monoclinic CrV4O5 (C2/m); r2SCAN+U; volume 11 Å³/atom
trigonal KMnNi2P2 (P-3m1); DFT-r2SCAN (remark: the magnetic order is undecided); net magnetic moment 0.0 μB/atom
Mn2Th3N6 (I4/mmm); DFT-r2SCAN; net magnetic moment 0.0 μB/atom
ClF (P21/c); r2SCAN+rVV10; formation energy -0.5 eV/atom
orthorhombic SO3 (Pna21); r2SCAN+rVV10; bulk modulus 21 GPa
TiW4 (R-3m); DFT-PBE; density 16.23 g/cm³; energy above competing phases -38 meV/atom; cohesive energy 7.87 eV/atom; states at Fermi level 0.42 per eV per atom
K2Mn3S4 (Ibam); DFT-r2SCAN; volume 23 Å³/atom
trigonal La2PtO2 (P-3m1); DFT-HSE06; net magnetic moment 0.0 μB/atom
tetragonal K2HgMnCl6 (I4/m); r2SCAN+U; net magnetic moment 0.0 μB/atom
monoclinic CsTlTi2O5 (Cm); HSEsol; net magnetic moment 0.0 μB/atom
tetragonal BaPaUO6 (P4/nmm); r2SCAN+U; volume 18 Å³/atom
monoclinic KFe(SO4)2·H2O (P21/m); r2SCAN+rVV10; net magnetic moment 0.0 μB/atom